{"compound": "Rh3Er2Ge", "space_group": "R-3m", "method": "r²SCAN", "V/N [Å³ per atom]": 17.3}
{"compound": "PdZr4Mg", "space_group": "P4/mmm", "method": "r²SCAN", "small-sphere absorption in water over the 400–700 nm range [μm²/μm³]": 15, "small-sphere absorption in water over the 700–1350 nm range [μm²/μm³]": 4.0}
{"compound": "Al3Ni2Th", "space_group": "P6/mmm", "method": "r²SCAN", "small-sphere absorption in water over the 400–700 nm range [μm²/μm³]": 16, "small-sphere absorption in water over the 700–1350 nm range [μm²/μm³]": 5.7}
{"compound": "Sn4In2Ba3", "space_group": "C2/m", "method": "r²SCAN", "plasma energy [eV]": 1.23, "r.m.s. Fermi speed [×10⁵ m/s]": 3.89, "ρ0λ product [×10⁻¹⁶ Ω m²]": 135, "ħω_p,min [eV]": 0.90, "maximum plasma frequency [eV]": 1.45, "ρ0λ along the best axis [×10⁻¹⁶ Ω m²]": 105}
{"compound": "Al2Sc2Y", "space_group": "Cmcm", "method": "r²SCAN", "Y 4d contribution to N(EF) in states per eV per Y atom": 0.86, "Sc 3d contribution to N(EF) in states per eV per Sc atom": 0.75, "Al 3p contribution to N(EF) in states per eV per Al atom": 0.24}
{"compound": "Zn2Ru2CaC", "space_group": "P4/mmm", "method": "r²SCAN", "minimum Ru–C interatomic distance [Å]": 2.04, "dNN(Zn–Zn) [Å]": 2.44, "minimum Ca–C interatomic distance [Å]": 2.76}
{"compound": "PdEu2RaO5", "space_group": "P4/mbm", "method": "r²SCAN", "energy above the ground-state hull [meV per atom]": 0.0, "crystal binding energy relative to isolated atoms [eV per atom]": 5.21, "crystal density [g cm⁻³]": 8.90, "ΔEf with SOC [eV per atom]": -2.541}
{"compound": "NpFe2Na2O6", "space_group": "Cm", "method": "r2SCAN+U", "magnetic moment per atom [μ_B/atom]": 0.00}
{"compound": "FeMnLi4O6", "space_group": "C2", "method": "r2SCAN+U", "electric field gradient (EFG) Vzz at manganese nuclei [×10²¹ V/m²]": -2.77, "electric field gradient asymmetry η at the manganese nucleus": 0.09, "absolute value of eQV_zz/h at the manganese nucleus [MHz]": 22.1, "highest pure quadrupole resonance frequency of manganese [MHz]": 6.61, "electric field gradient (EFG) Vzz at iron nuclei [×10²¹ V/m²]": 3.53, "electric field gradient asymmetry η at the iron nucleus": 0.04}
{"compound": "MgKCsF4", "space_group": "I4mm", "method": "r2SCAN shifted to the HSE06 gap", "direct absorption onset at α = 1 μm⁻¹ [eV]": 8.28, "computed offset of the absorption onset above the band gap [eV]": 0.32, "direct absorption onset at α = 10 μm⁻¹ [eV]": 9.09, "linear absorption coefficient (direct transitions, 589 nm) [per μm]": 0.00, "ideal solar cell efficiency for a 0.5 μm thick absorber with direct absorption only [%]": 0.0}
{"compound": "AuAg3Sc4", "space_group": "P4/mmm", "method": "r²SCAN", "intensity reflection coefficient at 450 nm [%]": 36, "intensity reflection coefficient at 550 nm [%]": 30, "intensity reflection coefficient at 633 nm [%]": 44, "intensity reflection coefficient at 650 nm [%]": 48}
{"compound": "C14H12Cl6Si2", "space_group": "P-1", "method": "r2SCAN+rVV10 shifted to the HSE06 gap", "principal refractive index at 589 nm (52° from b)": 1.64, "refractive index at 589 nm for light polarized at 40° to a": 1.85, "refractive index at 589 nm at 38° to the c axis": 1.91}
{"compound": "Rh2Ta", "space_group": "I41/amd", "method": "r²SCAN", "interband ε2 at 0.5 eV": 58, "interband ε2 at 0.75 eV": 39, "interband ε2 at 1 eV": 38, "interband ε2 at 1.25 eV": 33, "interband ε2 at 1.5 eV": 36, "interband ε2 at 2 eV": 42}
{"compound": "ZnAu6Ni", "space_group": "P4/mmm", "method": "r²SCAN", "ε′(633 nm)": -13, "ε2 at 633 nm": 12}
{"compound": "PuKRb2F6", "space_group": "P21/c", "method": "r2SCAN+U", "energy above the ground-state hull [meV per atom]": 30, "crystal density [g cm⁻³]": 4.53}
{"compound": "AuLi2Sb", "space_group": "F-43m", "method": "HSE", "computed E_gap with SO coupling [eV]": 0.00}